Calculated properties

optB88-vdW//rev-vdW-DF2 gives CH$_3$CH$_2$O on (CH$_3$)$_3$CN-precovered Mo(110) (2.9 (CH$_3$)$_3$CN/nm²) (1.75 nm² cell) (remark: the same calculation in rev-vdW-DF2 missed its lab check on clean surfaces; the clean surface's cell may differ in width) a change in E$_{ads}$ with respect to the pristine surface (positive = less strongly bound) of 0.40 eV.
r²SCAN gives an unsupported (100) film with a thickness of 1.28 nm, made of nickel monosilicide (space group Pnma) (20 atomic layers, both faces Si-terminated and cut 0.87 Å above the next Ni layer, with 5.4 H atoms/nm² adsorbed in an ordered layer on the top face) a DOS(E$_F$) normalised by the number of atoms in the conductor of 0.258 states/(eV atom).
PW6B95-D3(BJ)//ωB97X-D3(BJ) gives the gas-phase proton-transfer reaction Ga(C$_2$H$_5$)$_2$(CH$_3$O) + CH$_3$OH → Ga(C$_2$H$_5$)(CH$_3$O)$_2$ + C$_2$H$_6$ (remark: the same calculation in ωB97M-V missed its lab check on activation energies) a ΔH‡ (298 K, singlet path, vs. separated reactants) of 47.9 kJ mol⁻¹.
r²SCAN + T-matrix and Boltzmann transport gives the point defect Sr$_{In}$ in indium gallium zinc oxide (space group R3m) (ordered model, charge -1, no free-carrier scattering, 1e20 defects/cm³, averaged over directions) (remark: this method missed its lab check on dopants that give free carriers; the defect's scattering is probably a little low; the real, disordered material conducts heat much less well; probably a little high, from the phonon mesh) a lattice thermal conductivity reduction at 300 K of 6.4 % and an increase in inverse thermal conductivity at 300 K of 2.9 m K/kW.
DD-PBE0 on HSE06 geometries gives Ga on In's site next to Mg on In's site in bixbyite In2O3 (space group Ia-3) (charge 0, spin 1/2, on the In site with 6 O at a mean 2.18 Å and the In site with 6 O at a mean 2.19 Å, about C1 symmetry, nucleus: Ga with 6 O at 2.00 to 2.15 Å, part of the defect, 2.15 Å from the atom with the most spin) (remark: a lower, rearranged state exists; the isotropic part lacks core polarization) a ⁶⁹Ga isotropic hyperfine coupling of -44.9 MHz and an axial hyperfine coupling constant b of ⁶⁹Ga (with A∥ = a + 2b) of -0.62 MHz.
HSE gives the (Sn$_{Hf}$–Sn$_{Hf}$) defect complex in m-hafnium oxide (charge -1, spin 1/2, about C1 symmetry, nucleus: O with 3 Hf at 2.12 to 2.20 Å and 1 Sn at 2.36 Å, 2.36 Å from the atom with the most spin) (remark: this charge is never the stable one) a smallest-magnitude principal value of the ¹⁷O hyperfine tensor of -48.1 MHz, a ¹⁷O A-tensor eigenvalue of intermediate magnitude of -48.3 MHz, a largest-magnitude principal value of the ¹⁷O hyperfine tensor of -74.6 MHz and an A$_{iso}$^core(¹⁷O) of 6.38 MHz.
HSE06 on r²SCAN geometries gives a Zn atom (bonded to 4 O; 2.49 Å from the defect) at an O vacancy (charge 0; the missing O was bonded to 2 In and 2 Zn; nearest metals In at 1.5 Å, Zn at 2.0 Å, In at 2.5 Å, Zn at 2.5 Å and Zn at 3.3 Å) in amorphous In-Zn mixed oxide with a molar In-to-Zn ratio of 1:5 (remark: such values missed their lab check; a learned potential made the glass; includes a lasting rearrangement of the glass) a C_Q(⁶⁷Zn) of 34.4 MHz.
rev-vdW-DF2 on r²SCAN+rVV10 geometries gives one triplet O2 molecule in La$_2$Si$_2$O$_7$ (amorphous) (at one cell's lowest site, centred 2.81 Å from the nearest atom of the undisturbed glass, closest contact O to O 2.65 Å) (remark: not checked against measurements; a learned potential made the glass; the search can miss sites where the gas takes an electron or reacts) an energy of solution from the gas phase (negative if energetically favourable) of -0.17 eV.
LAK on r²SCAN geometries predicts that ZnO:Ge (P63mc, [Ge] = 1.2×10²¹ cm⁻³, 2.78% of Zn sites) (periodic array of neutral dopants, at the undoped r2SCAN lattice, site symmetry 3m, no spin-orbit coupling) (remark: the same calculation in HSE06 missed its lab check; another form is close in energy, and other methods may prefer it) has a calculated energy gap change of the dopant-free host with an equal number of excess electrons in a homogeneous neutralizing background of -0.022 eV, an absorption-edge blueshift for the pristine host with as many added electrons and a uniform compensating background of 1.842 eV, an optical mass of the pristine host at the same free-electron density with compensating jellium of 0.561 m_0 and an unscreened plasma frequency of the undoped host with the same number of electrons in a jellium background of 2.41 eV.
B2GP-PLYP-D3(BJ)//ωB97X-D3(BJ) gives the gas-phase dissociative electron attachment e⁻ + Co(acac)(CO) → Co(acac)⁻ + CO (acac: acetylacetonato) (remark: not checked against measurements) a thermochemical threshold at 0 K of 2.06 eV.
r²SCAN gives Si substituting for Al at the coincidence interface of Al3Sc(111) with Si-terminated 3C-SiC(111) (most stable site, one solute atom per 1.16 nm², matched at 4:13 surface cells, rotated by 13.9°, SiC strained by 4.1% and 4.1%) (remark: an idealized interface, with no sites tried inside the SiC) a shortest Si-Si distance from the solute of 2.44 Å, a nearest Al neighbor distance of the Si solute of 2.75 Å, a nearest Sc neighbor distance of the Si solute of 2.83 Å, a nearest C neighbor distance of the Si solute of 3.33 Å, a Bader charge on the Si solute atom of -1.26 e and a local magnetic moment of the Si solute from Hirshfeld analysis of 0.00 Bohr magnetons.
ωB97M-V without VV10//ωB97X-D3(BJ) predicts that gaseous Sc(NEtMe)2(OH) (name: bis(ethylmethylamido)(hydroxo)scandium) has a molecular dipole moment of 0.70 D.
a mean-field microkinetic model on RPBE//rev-vdW-DF2 (worse than guessing on published processes) predicts that thermal ALD of CuAl on Al/Cu-terminated η2-CuAl(001) (axes b < c < a) from Cu(P(CH3)3)(acac), then Al(C2H5)3 (doses: 10 Pa for 2 s then 100 Pa for 10 s, with 5 s purges, acac: acetylacetonate) (remark: this model missed its lab check; growth from the precursor alone may be false; the model has no sink for the precursor's carbon, so any that stays limits growth; saturation is unsure, as dense layers rebuild the surface; no growth of CuAl, with solid C favoured; that may be false, as this functional puts deposition too far uphill) has a net growth per cycle of aluminum at a deposition temperature of 100 °C of 0.00 atoms/nm² and a net growth per cycle of copper at a deposition temperature of 100 °C of 0.00 atoms/nm².
binary-encounter-Bethe (BEB) theory on G0W0 levels//ωB97X-D3(BJ) gives gaseous OsOCl4 (name: tetrachlorooxoosmium) (remark: not checked against measurements) a total electron ionization cross section at 12 eV of 0.330 Å², a total electron ionization cross section at 15 eV of 2.59 Å², a total electron ionization cross section at 20 eV of 7.30 Å², a total electron ionization cross section at 30 eV of 13.7 Å², a total electron ionization cross section at 50 eV of 18.8 Å² and a total electron ionization cross section at 70 eV of 19.8 Å².
r²SCAN ΔSCF on r²SCAN+rVV10 geometries gives an I atom (bonded to 3 W of the surface) of reacted HI (split into I (on W) and H (on W)) on pristine W(110) (coverage 0.88 per nm²) (remark: its lab check passed, but had no case like this; other products may be lower) an I 3d5/2 binding energy (referenced to the Fermi level, calibrated to one measured line) of 620.29 eV.
PBEsol on r²SCAN+rVV10 geometries gives an MFM capacitor at V = 0 (film: Pca21 Hf$_{0.5}$Zr$_{0.5}$O$_2$ (001), both electrodes: RuO$_2$ (100) with O termination) (8 cation planes thick, ordered alloy, rutile RuO2 strained to fit the film, abrupt single-domain model, polarization counted from cubic fluorite, with 1/2 N added for each outermost cation at its top interface, polarized away from the top interface) (remark: not checked against measurements; an energy is sensitive to spin; the reference film became distorted at an interface; includes any change in the interface's reconstruction) an uncorrected E$_{form}$ relative to the stoichiometric interface, with the nitrogen chemical potential set by N$_2$ at 0 K of 2.15 eV per N added.
HSE predicts that a Si dangling bond (backed by three C) near the interface of nitrided SiO2 on the polar faces of 4H-SiC (0.7 Å into the 4H-SiC from interface 1, the Si face, (0001), of 4H-SiC against nitrided SiO2, total charge 0, reaction: Si-F + H2O → Si-OH + HF) (remark: one path at one site in one model; an end point may not be fully relaxed; the path dips below its start; not checked against measurements) has a ΔE$_{IS}$ relative to a lone neutral passivated DB and H$_2$O gas of 0.58 eV.
GGA-PBEsol gives monoclinic HfO$_2$, space group P21/c, with Al on 9.38% and P on 9.38% of cation sites (stress-free, one quasi-random Hf26Al3P3O64 cell) an average low-frequency dielectric constant at constant strain of 17.6, a smallest principal value of ε$_r$^S (static) of 14.9, an intermediate principal clamped static permittivity ε^S of 16.8 and a highest principal component of the static clamped-strain permittivity of 21.0.
LAK on r²SCAN geometries gives an O atom (bonded to 2 In and 1 Ga; 3.25 Å from the defect) at an O vacancy with one H 3.5 Å away (charge -1; as H on metal; the missing O was bonded to 1 In, 1 Ga and 1 Zn; the metals nearest to the vacant site are Zn at 1.7 Å, In at 1.9 Å, In at 2.4 Å, Zn at 3.3 Å and In at 3.4 Å) in amorphous indium gallium zinc oxide with an atomic ratio of In:Ga:Zn = 2:1:2 (remark: such values missed their lab check; a learned potential made the glass; it may ionize in a larger cell; metals trap two of the electrons, and in HSE06 such forms are almost never as stable as charge +1) a ¹⁷O C_Q of 4.49 MHz.
GGA-PBEsol predicts that polar orthorhombic (Pca21) Hf$_{0.5}$Zr$_{0.5}$O$_2$ with Gd on 12.5% of the cation sites and compensating vacancies on 3.12% of the O sites ((111) film at 0% biaxial strain, one quasi-random Hf14Zr14Gd4O62 cell, uniform polarization reversal with oxygen crossing the cation planes, through Pbcm) (remark: not checked against measurements) has a barrier height for polarization switching of 164.8 meV per formula unit, an energy difference between the reversed and initial states at fixed dopant positions of 24.1 meV per formula unit and a P$_{sp}$ (half the switching charge along c) of 69.9 μC cm⁻².
r²SCAN molecular dynamics predicts that the recoil ejection of SiH from the surface of hydrogen-terminated silicon (100) in the 2×1 reconstruction (one H at each end of every dimer) (kick 50° from the outward normal at a random open azimuth to the group SiH as a whole, which has 3 Si-Si bonds to the surface and whose Si lies 1.39 Å below the highest atom, 1.18 nm² cell at 0 K, one trajectory after a recoil of 10.14 eV) has an angle of departure from the surface normal as the recoiling SiH$_2$ comes clear of 78 °, an E$_∥$ of SiH$_2$ as it clears the surface of 1.24 eV, an internal kinetic energy of SiH$_2$ at the moment of escape of 0.37 eV, a kinetic energy of the substrate when the SiH$_2$ group clears the surface of 0.72 eV and a largest substrate-atom displacement u$_{max}$ at the instant the emitted SiH$_2$ gets clear of 1.89 Å.
RPBE on rescaled r²SCAN geometries gives the point defect O$_{i}$ in titanium silicon carbide (space group P6$_3$/mmc) (most stable site, O taken from H2O with release of H2) (remark: not checked against measurements; the lowest interstitial has a host atom off its site, which may take a high barrier to reach) a heat of solution without zero-point correction of 0.26 eV and an energy of dissolution (r2SCAN ZPVE included) of 0.05 eV.
RPBE//rev-vdW-DF2 predicts that Al(N(CH$_3$)$_2$)F$_2$ adsorbed at the Al termination of D0₂₃ ZrAl$_3$(110) (remark: the same calculation in rev-vdW-DF2 missed its lab check) has a ΔE$_{ads}$ (negative for stable adsorption) of -1.68 eV and a formation energy (reference states: Al(s), CH$_4$(g), NH$_3$(g), HF(g), H$_2$(g)) of -2.07 eV.
r²SCAN predicts that diffusion of the pair of substitutional C and a vacancy on N sites along the Σ13 (510)[001] symmetric tilt grain boundary in rock-salt TiN (remark: not checked against measurements) has an E$_m$ along [001] of 2.59 eV, an E$_m$ along [1$\bar{5}$0] of 3.90 eV, a lowest-direction migration energy relative to bulk of -1.96 eV and a migration barrier in the easiest direction minus the bulk's, plus the segregation energy of -2.16 eV.
rev-vdW-DF2 predicts that the reaction Ru(chd)(CO)3* → Ru(CO)3* + chd* on Al-terminated RuAl(100) precovered with 16.1 H per nm² (1.61 nm² cell, chd: 1,3-cyclohexadiene) (remark: this method missed its lab check on clean surfaces' barriers; a lower path may have been missed; only an estimate, as no saddle converged) has an E$_{TS}$ − E$_{IS}$, with the adsorbed reactant as initial state of 1.30 eV and a saddle-point energy with respect to the gaseous reactant of -0.78 eV.
HSE06 (partly with r²SCAN force constants) + T-matrix and Boltzmann transport predicts that the point defect Co$_{In}$ in zinc-blende indium arsenide (space group F$\bar{4}$3m) (charge -1, 3 unpaired electrons, no free-carrier scattering, 1e20 defects/cm³, 300 K, relaxation-time approximation) (remark: the same calculation in r2SCAN missed its lab check on dopants that give free carriers; the defect's scattering is probably a little low; leaves out scattering by the defect's spin or reorientation) has an upper cutoff frequency for 50% of the cumulative phonon thermal conductivity of 1.1 THz and a phonon mean free path (MFP) at which cumulative κ reaches 50% of the total of 450 nm.
HISS gives interstitial O near the interface of amorphous HfO2 on amorphous In2O3 (1.1 Å into the amorphous In2O3 from interface 2, bonded to 2 In + 1 O at charge +2, bonded to 1 Hf + 3 In at charge -2) (remark: one site in one model; the glass itself may hold the carrier; includes a wider rearrangement of the stack; the defect moves or rebonds away from this site; not converged with the cell's size; the same calculation in HSE06 missed its lab check) a 0/-2 CTL referenced to the VBM of amorphous In$_2$O$_3$ of 2.43 eV.
r²SCAN predicts that substitutional Be on the W site in amorphous WSi$_2$ (mean over sites) (remark: not checked against measurements; a learned potential made the glass) has an energy of substitution with Be and W chemical potentials taken from the bulk elements of 1.23 eV.
PBEsol on r²SCAN geometries predicts that a recoiling W atom in WS2 (2H polytype, bonded to 6 S, 150-atom cell at 0 K, at r2SCAN+rVV10's lattice, kicked along [-1 0.52 0.48 0.11], 36° from pointing at a bonded neighbour, on a line that passes 0.9 Å from the W atom 3.0 Å ahead, one trajectory after a recoil of 35.7 eV) (remark: not checked against measurements) has an excess potential energy ΔE$_{pot}$ over the pristine lattice at the trajectory's highest-energy snapshot of 25.18 eV.
transition-state theory on HSE06-D3(BJ)//r²SCAN+rVV10 predicts that the reaction N-H* + ScCp3 → N-Sc(C5H5)2* + CpH (first ligand exchange) on β-Si$_3$N$_4$(0001) terminated with 6.0 NH$_2$ and 6.0 NH groups per nm² (1.50 nm² cell) (remark: r2SCAN+rVV10 missed its lab check on barriers) has a log10 of the first-order rate constant in s⁻¹ for barrier crossing from the adsorbed state at 100 °C of -7.4, a log10 of the first-order rate constant in s⁻¹ for barrier crossing from the adsorbed state at 200 °C of -3.2, a log10 of the first-order rate constant in s⁻¹ for barrier crossing from the adsorbed state at 300 °C of -0.4 and a log10 of the first-order rate constant in s⁻¹ for barrier crossing from the adsorbed state at 400 °C of 1.6.
r²SCAN+rVV10 predicts that isolated V atom on substrate-free 1H-WSe$_2$ single layer with two side-by-side through-thickness Se divacancies (remark: this method missed its lab check) has a depth of the deepest binding site below the free-atom energy (positive if bound) of 4.28 eV, a transition-state energy relative to the isolated atom, for passage through the sheet of -3.21 eV, an E$_f$ at the lowest-energy site (μ_V = bulk V) of 0.63 eV, a transition-state energy of through-layer migration, bulk vanadium as reference of 1.71 eV, an energy of the most strongly bound site measured from the adatom state on the pristine sheet of -2.74 eV and a transition-state energy for passing through the sheet, relative to an adatom on the pristine sheet of -1.66 eV.
RPBE predicts that Mg diffusion along the Cu(111)/Ti-terminated TiN(111) coincidence interface (matched at 4:3 surface cells, rotated by 30°, TiN strained by -2.4% and -2.4%) (remark: the same calculation in r2SCAN missed its lab check; an idealized interface) has a solute segregation energy from the preferred site in bulk copper (negative for binding) of -0.06 eV.